Computed values

With r2SCAN+rVV10, we obtain for (dimethylamino)trimethylsilane adsorbed on a-TiO2 with an OH site density of 4.1 sites/nm² (1.46 nm² supercell) (remark: one patch of a glass that a learned potential made) a change in the cell's dipole moment on adsorption (positive if its positive end points outward) of 0.48 e Å, a zero-point correction to the adsorption energy of 0.09 eV and a harmonic entropy of adsorption (250 °C, 1 bar) of -210 J/(mol K). Calculations on the reaction Al(CH3CH(CH2)CH3)3* + TiBr4* → Al(CH3CH(CH2)CH3)3Br* + TiBr3* on Al-terminated Al3Ti(110) with r2SCAN+rVV10//rev-vdW-DF2 (remark: this method puts whole depositions too far uphill; may include the slab's own magnetism; the program warned about an electronic state) yield a reaction energy (each species adsorbed separately) of 0.18 eV. With harmonic transition-state theory on r2SCAN+rVV10//rev-vdW-DF2, we obtain for surface decomposition of CH3NC* to CH2NC* + H* on the Si termination of Mo5Si3(110) (remark: the same calculation in rev-vdW-DF2 missed its lab check on barriers) a log10 of the forward rate constant in s⁻¹ (200 °C) of 4.0, a log10 of the forward rate constant in s⁻¹ (300 °C) of 5.4, a log10 of the forward rate constant in s⁻¹ (400 °C) of 6.5 and a log10 of the backward rate constant in s⁻¹ (300 °C, per site at unit coverages) of 5.1. With transition-state theory on ωB97M-V//r2SCAN+rVV10, we obtain for GeH4 adsorbed on dried a-SiO2 substrate with strained Si exposed at the surface and free OH at 1.4 groups/nm² (1.45 nm² supercell) (remark: not checked against measurements; one patch of a glass that a learned potential made; the slab has a lower form) a Arrhenius activation energy of molecular desorption (250 °C) of 0.23 eV, a log10 of the rate constant of molecular desorption in s⁻¹ (150 °C) of 11.2, a log10 of the rate constant of molecular desorption in s⁻¹ (250 °C) of 11.8, a log10 of the rate constant of molecular desorption in s⁻¹ (350 °C) of 12.1 and a log10 of the rate constant of molecular desorption in s⁻¹ (450 °C) of 12.4. With rev-vdW-DF2, we obtain for BH3 on Cl/Rh(111) at an Cl precoverage of 6.0 atoms/nm² (surface cell area 1.01 nm²) (remark: this method missed its lab check on clean surfaces) an adsorption energy (negative if bound) of -2.04 eV and a change in adsorption energy from the clean surface (positive if weaker) of 0.64 eV. Calculations on a freestanding nanowire (growth direction [100], diameter 1.84 nm) of cubic ruthenium aluminide [#221] (longitudinal transport at 300 K, one 60-atom Al30Ru30 unit per period) with r²SCAN (remark: not checked against measurements; magnetic here, unlike the bulk, perhaps spuriously; functionals differ widely on its moments; the k-mesh may miscount a channel) yield a ballistic conductance (Fermi level shifted by -0.2 eV) of 33.7 G₀, a ballistic conductance (Fermi level shifted by -0.1 eV) of 31.5 G₀, a ballistic conductance (Fermi level shifted by +0.1 eV) of 30.1 G₀ and a ballistic conductance (Fermi level shifted by +0.2 eV) of 29.3 G₀. With ωB97X-D3(BJ), we obtain for gaseous TaMeCl (name: chloro(methyl)tantalum) (remark: a ground state's spin is unsure) a Ta-C distance of 2.150 Å, a Ta-Cl distance of 2.307 Å and a C-Ta-Cl angle of 140 degrees. Calculations on Zr in place of one Al atom in the top plane of the Al/Ir-terminated IrAl(110) surface with BEEF-vdW on rescaled rev-vdW-DF2 geometries (remark: the same calculation in rev-vdW-DF2 missed its lab check on pure metals) yield a substitution energy (Zr taken from solid Zr, Al returned to solid Al) of -0.29 eV and a segregation energy (from the like site 4.4 Å deep, negative if this site is favored) of -0.99 eV. Calculations on gaseous Mo(NtBu)2(OtBu)2 with PBE0-D3(BJ) yield a Mo-N distance (centre to ligand) of 1.730 Å, a Mo-O distance (centre to ligand) of 1.883 Å, an intrinsic atomic orbital charge on the central Mo of 1.54 e and a Bader charge on the central Mo of 2.46 e. With r2SCAN+rVV10, we obtain for a surface Al atom (bonded to 5 O, and to N of the adsorbate; 0.9 Å below the adsorbate-free surface's top heavy atom) beside the adsorbed product of the step OH* + aniline → NHPh* + H2O on (0001)-oriented α-Al2O3 with its surface hydroxylated to 15.3 bridging OH per nm² (areal coverage of 0.73 per square nanometer) (remark: the product may have lower forms) a shortest bond length Al-O of 1.82 Å, a longest bond length Al-O of 1.94 Å and a bond length Al-N (to the adsorbate) of 1.92 Å. With r2SCAN-D4//ωB97X-D3(BJ), we obtain for gaseous WCl2Br (name: bromodichlorotungsten) (remark: the doublet is spin-contaminated, so the true gap may differ much) an electronic energy of the doublet relative to the quartet of 0.43 eV. Calculations on the tetragonal polymorph of HfO2 (P42/nmc) with tellurium replacing 6.25% of the host cations (zero stress, one Hf30Te2O64 special quasirandom structure (SQS)) with r2SCAN+rVV10 (remark: the tetragonal cell is distorted, and is tetragonal only on average) yield a volume per cation site of 33.59 Å³. With HSE06 on r2SCAN geometries, we obtain for an In atom (neighbours O at 2.12, 2.22, 2.23, 2.24 and 2.60 Å; H at 1.87 Å; nearest metal Zn at 3.36 Å; 1.87 Å from the defect) at interstitial H (charge -1; as H on metal; nearest metals In at 1.9 Å, In at 1.9 Å, Zn at 3.5 Å, Zn at 3.5 Å and In at 3.6 Å) in amorphous In-Ga-Zn oxide (In:Ga:Zn = 4:2:3) (remark: such values missed their lab check, which had only other elements; a learned potential made the glass; usually not the lowest form at this charge; includes a lasting rearrangement of the glass) a quadrupole coupling C_Q of ¹¹⁵In of -180 MHz and a field-gradient asymmetry η of 0.60. With r2SCAN ΔSCF, we obtain for Al on Ge's site next to interstitial H in rutile GeO2 [P42/mnm] (charge 0, atom: Al with 6 O at 1.82 to 1.99 Å, part of the defect) (remark: such values missed their lab check, which had only other elements) a core-level Al 2p binding-energy shift (relative to Al on Ge's site at charge -1) of 0.59 eV, an initial-state part of the Al 2p shift (relative to Al on Ge's site at charge -1) of 0.59 eV and a final-state (screening) part of the Al 2p shift (relative to Al on Ge's site at charge -1) of 0.00 eV. With r2SCAN on HSE06 geometries, we obtain for Ti on Si's site in beta-Si3N4 [P63/m] (charge -2, spin 1, about Cs symmetry) a net spin on all the N atoms of 0.34 electrons, a net spin on all the Si atoms of 0.27 electrons and a net spin on all the Ti atoms of 1.40 electrons. Calculations on gaseous GaEt2Cl (name: chlorodiethylgallium) with r2SCAN-D4//ωB97X-D3(BJ) (remark: this method's mean absolute error is over its lab check's limit) yield a vertical ionization energy of 8.93 eV. Calculations on the gas-phase dissociative ionization e⁻ + tBuCOOH → (CH3)3CCO2 + H⁺ + 2 e⁻ (parent molecule: pivalic acid) with r2SCAN-D4//ωB97X-D3(BJ) yield a thermochemical threshold energy at 0 K of 17.82 eV. With DD-RSH-CAM, we obtain for B at an interstitial site in corundum-type gallium oxide (remark: a lower state may be missing; this method missed its lab check) a highest stable charge of 3 e and a lowest stable charge of 0.00 e. Calculations on the surface reaction CH3C(O)CC(CH3)O_ads → CH3C(C)O_ads + CH3CO_ads over Ir(111) with optB88-vdW//rev-vdW-DF2 (remark: the same calculation in rev-vdW-DF2 missed its lab check) yield an activation barrier from the adsorbed reactant of 0.83 eV. Calculations on hexagonal zirconium monophosphide [#194] (cell and coordinates from the r²SCAN meta-GGA) with r2SCAN + Boltzmann transport with a constant mean free path (remark: this method missed its lab check) yield an apparent carrier density from the size of the mean Hall coefficient at 295 K of 0.681 ×10²² cm⁻³ and a Hall mobility at 295 K per nm of mean free path of 3.67 cm²/(V s). Calculations on an isolated pair of neutral Sc and Sb atoms (lowest electronic state found, head-on collision, by centre-of-mass energy) with scalar-relativistic MP2 (remark: not checked against measurements) yield a distance of closest approach (at 1 eV) of 1.993 Å, a distance of closest approach (at 3 eV) of 1.902 Å, a distance of closest approach (at 10 eV) of 1.701 Å, a distance of closest approach (at 30 eV) of 1.438 Å, a distance of closest approach (at 100 eV) of 1.136 Å and a distance of closest approach (at 300 eV) of 0.856 Å. Calculations on the gas-phase reaction [Ga(OEt)3]2 → 2 Ga(OEt)3 with PBE0-D3(BJ) (remark: not checked against measurements) yield a dissociation enthalpy at 298 K of 203.5 kJ/mol and a reaction entropy at 298 K and 1 bar of 199 J/(mol K). With r²SCAN, we obtain for C at an interstitial site in orthorhombic iridium monosilicide [#62] (most favorable position, C surrounded by 3 Ir and 2 Si atoms, supplied by CH4 decomposition with H2 evolution) (remark: not checked against measurements) a solution energy (without zero-point energy) of 3.87 eV and a solution energy (with zero-point energy) of 3.31 eV. Calculations on a single Si dopant replacing a host atom 1.2 Å under the Cu(110) surface with RPBE on rescaled rev-vdW-DF2 geometries (remark: the same calculation in rev-vdW-DF2 missed its lab check on pure metals) yield a substitution energy (Si taken from solid Si, Cu returned to solid Cu) of -0.31 eV and a segregation energy (from the like site 3.7 Å deep, negative if this site is favored) of -0.12 eV.